Simulation summary

## ZnSiO3 [Imm2, #44], +2.4% uniaxial strain along [100], other dimensions held
PBEsol results
electron effective mass m*: 0.31 m₀